Computed values

compound & symmetry & method & remark & E$_f$ [eV/atom] & measured \\
\hline
CGeSi$_2$ & P-4m2 & DFT (PBE) & - & 0.34 & - \\
AsBGaN & P3m1 & rev-vdW-DF2 & - & -0.33 & - \\
TiPtSe4 & P2/m & rVV10 & - & -0.64 & - \\
AlCo$_3$ & P-6m2 & r2SCAN meta-GGA & doubtful: it includes the strain energy of another functional's geometry & -0.07 & - \\
OP$_2$V$_4$ & P-6m2 & DFT (PBEsol) & - & -0.87 & - \\
CoCu$_3$ & R-3m & DFT (PBE) & - & 0.08 & - \\
Al$_4$CuIr$_2$Ni & Cmmm & DFT (PBE) & doubtful: it includes the strain energy of another functional's geometry & -0.66 & - \\
disilicon dinitride oxide & Cmc2$_1$ & RPBE & - & -1.49 & formation enthalpy = -925 kJ/mol (sinoite, 298.15 K) \\
Al$_3$AsP$_2$ & P3m1 & DFT (PBEsol) & doubtful: it includes the strain energy of another functional's geometry & -0.52 & - \\
AgAu$_4$In & P-6m2 & DFT (PBEsol) & - & -0.06 & - \\
NbS$_4$Sc & I-4 & PBE+D3(BJ) & - & -1.13 & - \\
lanthanum ditelluride & P6$_3$/mmc & PBE+D3(BJ) & - & -1.03 & - \\
Nb3GeO8 & P4/mmm & DFT (PBE) & - & -2.16 & - \\
Ga$_2$LaLuS$_6$ & P4/mmm & SevenNet-l3i5 (machine-learned potential) & - & -0.86 & - \\
Cu$_2$LiNaSe$_2$ & P4mm & WC & - & -0.63 & - \\
O$_5$RuW & Amm2 & DFT (PBEsol) & - & -1.62 & - \\